{"formula": "HfZrO4", "sg": "Pc", "case": "S at the O position (SO), polar orthorhombic phase, Hf and Zr in alternate (001) planes, charge +2, at a 3-fold site of O, C1 symmetry, atom: the defect's S, with 1 O, 2 Hf and 2 Zr as neighbours", "xc": "RPBE at r2SCAN's lattice", "highest local vibrational mode (LVM) frequency with only this atom allowed to move [cm⁻¹]": 505}
{"formula": "aqueous-phase Si–Br bond breaking by F⁻ attack on a Si(SiH3)3–Br cluster representing silicon after halogen etching", "case": "microsolvated by 3 extra waters, 1 mol/L etchant, associative route", "xc": "ωB97M-V/SMD//B3LYP-D4", "remark": "this method missed its lab check; rough, as its top isn't a saddle", "Gibbs free energy barrier at 25 °C (largest rise from the reactants or any preceding minimum) [kJ/mol]": 35.6, "log10(k_Eyring/s⁻¹) per bond at 25 °C with 1 mol/L etchant": 6.6, "log10 of the dilute-limit bimolecular TST rate constant per bond in M⁻¹ s⁻¹ at 25 °C": 6.6}
{"formula": "MoN", "sg": "Pnma", "case": "Au on Mo's site, rich limits set by the pure elements or spontaneous vacancies, ignoring other compounds", "xc": "PBEsol on r2SCAN geometries", "remark": "not checked against measurements; the perfect host can distort, which makes this less sure", "dissolution energy of Au from bulk Au (Mo-rich) [eV]": 4.88, "dissolution energy of Au from bulk Au (N-rich) [eV]": 3.81}
{"formula": "SiO2(101) (α-cristobalite, single SiOH: 4.9 nm⁻²)", "case": "I atom (in I2Sb; bonded to Sb; one of 2 alike) of the adsorbed product of the step O-H* + SbI3 → O-SbI2* + HI, adsorption density 0.61 nm⁻²", "xc": "HSE06 ΔSCF on r2SCAN+rVV10 geometries", "remark": "not checked against measurements; the product may have lower forms; less sure, as electrons probably drifted into a level that the hole pulls down", "I 3d5/2 binding energy minus that of I bonded to Sb in gaseous SbI3 [eV]": -0.70}
{"formula": "SiHCl3* → SiHCl2* + Cl* on Si-terminated CoSi2(111) with 9.0 Cl nm⁻² preadsorbed", "case": "surface cell area 1.12 nm²", "xc": "harmonic transition-state theory on r2SCAN+rVV10//rev-vdW-DF2", "remark": "the same calculation in rev-vdW-DF2 missed its lab check on clean surfaces' barriers; the surface itself rearranges; the layer rearranges into a higher form than its reference, and a lower one may exist; the barrier may be too high, as the path starts above the reactants' lowest state; the saddle has no imaginary mode on a rigid slab; may include a further rebuilding of the surface; the saddle is mainly another motion than the bond's breaking", "log₁₀(k_−1/s⁻¹), reverse step, per site with θ = 1 for each reacting adsorbate, T = 300 °C": -1.6}
{"formula": "AlH3(N(CH3)3) adsorbed on Al-terminated RuAl(100) precovered with 2.5 (EtCp) per nm²", "case": "1.61 nm² cell", "xc": "rev-vdW-DF2", "remark": "the layer rearranges into a higher form than its reference, and a lower one may exist; the search may have missed a lower arrangement of the layer", "shortest bond between an Al atom of the adsorbate and an Al atom of the surface [angstrom]": 2.58, "shortest interfacial Al–Ru bond, adsorbate Al to surface Ru [angstrom]": 2.72, "shortest interfacial H–Al bond, adsorbate H to surface Al [angstrom]": 1.77, "aluminum–nitrogen bond length in the adsorbate [angstrom]": 2.33, "carbon–nitrogen bond length in the adsorbate [angstrom]": 1.48, "longest Al-H bond length in the adsorbate [angstrom]": 1.78}
{"formula": "initially bare Ir(100), after adsorbing 6.8 O per nm²", "case": "removal of one surface atom as IrO3(g), 1.18 nm² cell", "xc": "rev-vdW-DF2//r2SCAN+rVV10", "remark": "not checked against measurements; an upper bound", "lowest removal energy found among the sites, with any ligands supplied by the surface [eV]": 6.66}
{"formula": "monoclinic Ga2O3", "case": "Ca-Ga pair (Ca_Ga–Ga_i), charge +1, spin 1/2, on the Ga site with 6 O at a mean 2.00 Å, about C1 symmetry, nucleus: Ga with 4 O at 1.86 to 1.93 Å and 1 Ga at 2.47 Å, part of the defect, 2.47 Å from the atom with the most spin", "xc": "r2SCAN on HSE06 geometries", "remark": "this charge is never the stable one", "⁶⁹Ga quadrupole coupling constant [MHz]": 22.8, "N↑ − N↓ in the atom's Voronoi cell [electrons]": 0.171}
{"formula": "an In vacancy near the interface of Al2O3 on As-terminated In0.5Ga0.5As(001)", "case": "5.4 Å into the In0.5Ga0.5As from interface 2, the lower As-terminated (001) face of In0.5Ga0.5As against Al2O3, at a site bonded to 4 As", "xc": "HSE06 hybrid DFT", "remark": "one site in one model; the defect moves or rebonds away from this site; this method missed its lab check; includes rebonding", "mass-weighted displacement ΔQ between charge states +3 and +1 [amu^½ Å]": 35.1}
{"formula": "RhSi", "sg": "Pnma", "case": "Ag migration by the vacancy mechanism, on Si's site, paired with a vacancy of Si, axes b < a < c", "xc": "r2SCAN meta-GGA", "remark": "not checked against measurements; activation energies built on it missed their lab check", "migration energy along [010] [eV]": 0.91, "upper limit on the migration energy for diffusion in all three dimensions [eV]": 2.03, "highest saddle-point energy for solute jumps, relative to the most stable solute–vacancy pair [eV]": 0.27}
{"formula": "clean Pt(111) surface", "case": "surface Pt atom (bonded to 9 Pt, and to F of the adsorbate; 0.1 Å above the adsorbate-free surface's top heavy atom) beside the adsorbed product of the step WF6 → WF5* + F*, adsorption density 0.94 nm⁻²", "xc": "r2SCAN on r2SCAN+rVV10 geometries", "remark": "the program warned about the relaxation's electronic state; the product may have lower forms", "ground-state Bader charge of Pt [e]": 0.31, "atoms-in-molecules (AIM) charge on Pt with the core vacancy present and its charge counted [e]": 0.29}
{"formula": "hydrogen-terminated silicon (110) surface with one H on each topmost atom", "case": "one impact of a neutral 25 eV Ar atom, vertical incidence, aimed 0.1 Å from the highest Si, line passing 0.91 Å from an H at z = +1.2 Å and 0.10 Å from an Si at z = 0 (z up from the top), slab 0 K", "xc": "r2SCAN molecular dynamics", "remark": "one trajectory, not a mean", "kinetic energy of the remaining atoms at the end of the simulation (381 fs) [eV]": 6.58, "ΔE_pot at end of run (381 fs) [eV]": 12.89, "energy lost to the surrounding solid (modeled as damping) by the end of the simulation at 381 fs [eV]": 4.51}
{"formula": "gaseous RuF3(NH2)", "case": "name: amidotrifluororuthenium", "xc": "binary-encounter-Bethe (BEB) theory on Hartree-Fock orbitals with an ωB97M-V threshold", "remark": "not checked against measurements; its ionization threshold is unsure; a ground state's spin is unsure", "total electron-impact ionization cross section at 15 eV [Å²]": 0.289, "total electron-impact ionization cross section at 20 eV [Å²]": 1.53}
{"formula": "monoclinic HfO2", "sg": "P21/c", "case": "Mg-Zr pair (MgHf–ZrHf), charge -1, spin 1/2, about C1 symmetry, nucleus: Zr with 7 O at 1.97 to 2.32 Å, part of the defect, 4.33 Å from the atom with the most spin", "xc": "HSE06 hybrid DFT", "remark": "this charge is never the stable one; the isotropic part is numerically unsure by about 3 MHz; the isotropic part lacks core polarization", "a_iso(⁹¹Zr) [MHz]": -0.52}
{"formula": "4H-SiC", "case": "Mg-P pair (MgSi–PC), 4H polytype, charge +1, spin 1, on the quasi-cubic site of C and the quasi-cubic site of Si, about Cs symmetry, nucleus: Si with 4 C at 1.85 to 1.88 Å, 1.85 Å from the atom with the most spin, mean of 2 alike, the lower in isotropic coupling's size of 2 such", "xc": "HSE06 hybrid DFT", "remark": "the isotropic part lacks core polarization", "A_iso(²⁹Si) [MHz]": 14.7, "anisotropic ²⁹Si hyperfine constant b (A∥ = a + 2b) [MHz]": -0.17}
{"formula": "amorphous oxide with a metal composition of In:Ga:Zn = 10:1:1", "case": "In atom (with a share of the trapped electrons; neighbours O at 2.15, 2.16 and 2.24 Å; nearest metal In at 2.85 Å; 2.09 Å from the defect) at an O vacancy holding one H (charge -1; as H on metal; the missing O was bonded to 3 In and 1 Zn; nearest metals In at 2.1 Å, In at 2.1 Å, Zn at 2.2 Å, In at 2.6 Å and Zn at 3.7 Å)", "xc": "r2SCAN meta-GGA", "remark": "a learned potential made the glass; it may ionize in a larger cell; metals trap two of the electrons, and in HSE06 such forms are almost never as stable as charge +1", "s-electron gain inside the atomic sphere vs. the same atom with no defect": 0.20}
{"formula": "the aqueous cleavage of the Si-N bond of Si(OH)3-NHSiH3 (a cluster model of silicon nitride) by water (helped by H2SO4)", "case": "3 further explicit waters, etchant at 1 mol/L, its parts already together, an alternative to the lowest path found, associative path", "xc": "r2SCAN-D4/SMD//B3LYP-D4", "remark": "this method missed its lab check; ωB97M-V's Si-N barriers are far below those from measured etch rates", "Gibbs free energy barrier at 25 °C (largest rise from the reactants or any preceding minimum) [kJ/mol]": 23.2}
{"formula": "IrAl", "sg": "Pm-3m", "case": "random substitution of aluminum by silicon, concentration 24% on the aluminum sublattice, 11.8 per 100 sites overall", "xc": "LDA on PBEsol geometries", "remark": "a cell changed shape, which a film might not allow", "density of states at the Fermi level [states/(eV atom)]": 0.24}
{"formula": "Sb2Te3", "case": "recoil event initiated on the antimony sublattice, tetradymite, 140-atom cell, T = 0 K, lattice relaxed with r2SCAN+rVV10, knock-on atom with 6 Te neighbours, launched along [-0.84 1 -0.16 -0.28], 14° from pointing straight at a bonded neighbour, 0.8 Å miss distance from the Te atom 3.1 Å ahead, one MD trajectory, recoil energy 10.9 eV", "xc": "r2SCAN molecular dynamics", "potential energy increase ΔU with respect to the ideal lattice after 80.01 fs [eV]": 6.13, "potential energy increase ΔU with respect to the ideal lattice after 119.51 fs [eV]": 5.60, "potential energy increase ΔU with respect to the ideal lattice after 174.31 fs [eV]": 6.38, "potential energy increase ΔU with respect to the ideal lattice after 255.75 fs [eV]": 6.13, "potential energy increase ΔU with respect to the ideal lattice after 383.25 fs [eV]": 5.13, "potential energy increase ΔU with respect to the ideal lattice after 578.25 fs [eV]": 4.89}
{"formula": "Si diffusion along the Σ5 (210)[001] symmetric tilt grain boundary in bcc W", "xc": "RPBE", "remark": "the same calculation in r2SCAN missed its lab check", "ΔE_sub of Si relative to the most stable Si state there [eV]": 0.00, "interstitial or interstitialcy Si defect energy, with the most stable Si state there as zero [eV]": 2.01}
{"formula": "one Sc atom on free-standing monolayer 1H-WS2 with a vacancy of one W and all its six S neighbours", "case": "at the transition state for passing through", "xc": "r2SCAN+rVV10", "distance from the sheet's mid-plane [angstrom]": 0.00, "net Bader charge of Sc [e]": 1.58, "Sc magnetic moment (Hirshfeld) [μ_B]": 0.38, "total magnetic moment [μ_B]": 3, "shortest Sc–W interatomic distance [angstrom]": 3.05, "energy cost of deforming the sheet [eV]": 0.53}
{"formula": "SiH2Cl2 adsorbed on β-Si3N4(0001) with 6.0 Cl and 6.0 NH per nm²", "case": "coverage 0.67 per nm², intact", "xc": "rev-vdW-DF2//r2SCAN+rVV10", "remark": "not checked against measurements", "electronic adsorption energy ΔE_ads, exothermic negative [eV]": -0.22}
{"formula": "transition state in the aqueous oxidation of the Ge-H bond of GeH2(GeH3)-H (a cluster model of germanium) by ClO⁻", "case": "3 further explicit waters, etchant at 1 mol/L, one-step oxidation; at this point: Ge-O forms, H-O forms, Ge-H breaks and O-Cl breaks", "xc": "ωB97M-V/SMD//B3LYP-D4", "WBI of the Ge–H bond to the leaving group": 0.63, "IAO net charge q(Ge) of the central atom [e]": 0.28, "IAO charge on the leaving H [e]": 0.06, "forming-bond Ge–O Wiberg index": 0.14}
{"formula": "TiC", "sg": "Fm-3m", "case": "S trapped at a vacancy of C, S next to 6 Ti", "xc": "PBEsol on rescaled r2SCAN geometries", "remark": "not checked against measurements; the lowest interstitial has a host atom off its site, which may take a high barrier to reach; in the undisturbed crystal it would dissolve less, bind to vacancies much more strongly and perhaps move faster", "E_b of interstitial S to the vacancy (no ZPE, E_b > 0 for attraction) [eV]": 3.72, "E_b(S–vacancy) for interstitial S (positive = bound, incl. r²SCAN ZPE) [eV]": 3.72}